First-principles data

AuPd2Sr5 [#140]
functional: DFT-r2SCAN
spectral extent of optical hyperbolicity: 0.00 eV
average imaginary part of the interband relative permittivity (800–2500 nm): 26

InIr2Sr2 [#71]
functional: DFT-r2SCAN
spectral extent of optical hyperbolicity: 0.00 eV
average imaginary part of the interband relative permittivity (800–2500 nm): 20

CrTa3 [#123]
functional: DFT-r2SCAN
spectral extent of optical hyperbolicity: 0.00 eV
average imaginary part of the interband relative permittivity (800–2500 nm): 26

CaMg2Pt2 [#127]
functional: DFT-r2SCAN
spectral extent of optical hyperbolicity: 0.00 eV
average imaginary part of the interband relative permittivity (800–2500 nm): 26

Al2CuPd3 [#123]
functional: DFT-r2SCAN
spectral extent of optical hyperbolicity: 0.00 eV
average imaginary part of the interband relative permittivity (800–2500 nm): 22

Ag5Sr2Zn12 [#166]
functional: DFT-r2SCAN
spectral extent of optical hyperbolicity: 0.00 eV
average imaginary part of the interband relative permittivity (800–2500 nm): 63

Rh2PdSn [I4/mmm]
functional: DFT-r2SCAN
spectral extent of optical hyperbolicity: 0.00 eV
average imaginary part of the interband relative permittivity (800–2500 nm): 38

ordered Ga0.75Al0.25 [#44]
functional: DFT-r2SCAN
spectral extent of optical hyperbolicity: 0.00 eV
average imaginary part of the interband relative permittivity (800–2500 nm): 86

Au6ScY [#12]
functional: DFT-r2SCAN
spectral extent of optical hyperbolicity: 0.00 eV
average imaginary part of the interband relative permittivity (800–2500 nm): 34

ordered CaCu2Sn0.5Ge1.5 [#115]
functional: DFT-r2SCAN
spectral extent of optical hyperbolicity: 0.00 eV
average imaginary part of the interband relative permittivity (800–2500 nm): 26

Zr2Cd [I4/mmm]
functional: DFT-r2SCAN
spectral extent of optical hyperbolicity: 0.00 eV
average imaginary part of the interband relative permittivity (800–2500 nm): 39

MoRu [C2/m]
functional: DFT-r2SCAN
spectral extent of optical hyperbolicity: 0.00 eV
average imaginary part of the interband relative permittivity (800–2500 nm): 79

Y2Cu7Al3 [P2/m]
functional: DFT-r2SCAN
spectral extent of optical hyperbolicity: 0.00 eV
average imaginary part of the interband relative permittivity (800–2500 nm): 37

Nb5Pt3 [#65]
functional: DFT-r2SCAN
spectral extent of optical hyperbolicity: 0.00 eV
average imaginary part of the interband relative permittivity (800–2500 nm): 65

Bi2RuSn6 [#189]
functional: r2SCAN+rVV10
spectral extent of optical hyperbolicity: 0.00 eV
average imaginary part of the interband relative permittivity (800–2500 nm): 62

Ga2NiSr [#63]
functional: DFT-r2SCAN
spectral extent of optical hyperbolicity: 0.00 eV
average imaginary part of the interband relative permittivity (800–2500 nm): 34

Ca2LaTe4Y [#10]
functional: r2SCAN+rVV10
spectral extent of optical hyperbolicity: 0.00 eV
average imaginary part of the interband relative permittivity (800–2500 nm): 3.1

PdSb2Sr [#63]
functional: r2SCAN+rVV10
spectral extent of optical hyperbolicity: 0.00 eV
average imaginary part of the interband relative permittivity (800–2500 nm): 25

LaPtZn [#189]
functional: DFT-r2SCAN
spectral extent of optical hyperbolicity: 0.00 eV
average imaginary part of the interband relative permittivity (800–2500 nm): 40

Ga4Ge2LaRh [#123]
functional: DFT-r2SCAN
spectral extent of optical hyperbolicity: 0.00 eV
average imaginary part of the interband relative permittivity (800–2500 nm): 45

Au3CaPd [#63]
functional: DFT-r2SCAN
spectral extent of optical hyperbolicity: 0.00 eV
average imaginary part of the interband relative permittivity (800–2500 nm): 32

rubidium monophosphide (RbP) [#62]
functional: r2SCAN+rVV10
spectral extent of optical hyperbolicity: 1.13 eV
average imaginary part of the interband relative permittivity (800–2500 nm): 1.4

AlAuCu [#40]
functional: DFT-r2SCAN
spectral extent of optical hyperbolicity: 0.00 eV
average imaginary part of the interband relative permittivity (800–2500 nm): 20

Au5Zn4Sn [P4/mmm]
functional: DFT-r2SCAN
spectral extent of optical hyperbolicity: 0.00 eV
average imaginary part of the interband relative permittivity (800–2500 nm): 62